First-principles data

| crystal | symmetry | case | theory | remark | highest Γ-point phonon frequency [cm⁻¹] |
|---|---|---|---|---|---|
| niobium germanide NbGe2 | No. 139 | constrained to the WGe2 lattice | PBEsol | without LO-TO splitting | 249 |